Simulation summary

Q: What does PET-OMAD-S (machine-learned potential) give for Al2PAs (R3m, No. 160)?
A: The volume is 21.6 Å³/atom.

Task: estimate the DFT (PBE) result for GaAlP2 (Cm, No. 8) (-2.25% [010] uniaxial strain).
Answer: volume 20.6 Å³/atom

Task: estimate the DFT (PBEsol) result for Ce2SnPbO6 (R3, No. 146).
Answer: volume 16.2 Å³/atom

Task: estimate the PBE+D4 result for Li4CSe6O (P31m, No. 157).
Answer: volume 17.9 Å³/atom